First-principles data

Crystal; Space group; System; Functional; Result
monoclinic HfZr₂VTe₈; #10; -; vdW-DF-C09; "N(E) within ~0.4 eV of E_F 0.463 states/eV per atom; spin polarization near the Fermi level 44.73 %; max. atomic spin moment m_s 1.818 Bohr magnetons"
tetragonal ordered In₀.₆₂₅Ga₀.₃₇₅Te; #139; neutral missing Te atom (next to 1 Ga and 5 In), calculated in a cell of 32 atoms; r2SCAN; N(E) within ~0.4 eV of E_F 0.392 states/eV per atom
beta-TcCl₃; -; -; HSE06; N(E) within ~0.4 eV of E_F 0.082 states/eV per atom
monoclinic Hf₄AlGe₇; #5; Zn atom occupying an Al lattice site, sublattice concentration 1/4; r2SCAN; N(E) within ~0.4 eV of E_F 0.217 states/eV per atom
TiAgZn6; P4/mmm; Sc substituting for Ti, 1 in 4; r2SCAN; N(E) within ~0.4 eV of E_F 0.338 states/eV per atom
tetragonal Ti₃Ge; #139; Al atom occupying a Ge lattice site, sublattice concentration 1/9; r2SCAN; N(E) within ~0.4 eV of E_F 0.983 states/eV per atom
Y4InS2; P21/m; Ga substituting for In, 1 in 4; PBEsol; N(E) within ~0.4 eV of E_F 0.628 states/eV per atom
Ni2Ge; P63/mmc; Al substituting for Ni (14-fold site), 8.33% Al; r2SCAN; N(E) within ~0.4 eV of E_F 0.446 states/eV per atom
tetragonal Sr₈Pd₅Au; #82; -; WC; N(E) within ~0.4 eV of E_F 0.446 states/eV per atom
B2 PdAl; -; Hf atom occupying a Pd lattice site, x_Hf = 6.25%; BEEF-vdW; N(E) within ~0.4 eV of E_F 0.427 states/eV per atom
orthorhombic WMoRh₂Co₄; #38; -; r2SCAN; "N(E) within ~0.4 eV of E_F 0.636 states/eV per atom; spin polarization near the Fermi level -4.11 %; max. atomic spin moment m_s 1.266 Bohr magnetons"
ScZr2Zn3; P4/mmm; -; r2SCAN; N(E) within ~0.4 eV of E_F 0.672 states/eV per atom